crystal, case, method, remark, closest I(ads)–Co(surf) contact [angstrom], "r_max(I–Si), adsorbate-internal bonds [angstrom]", "r_max(Si–H), adsorbate-internal bonds [angstrom]"
SiH₂I₂ on Co/Si-terminated CoSi(100) with 20.5 preadsorbed Co atoms/nm², slab area 1.17 × 10⁻¹⁴ cm² per cell, rev-vdW-DF2, an adsorbed state may be short-lived; it may split as it lands, 2.57, 2.56, 1.50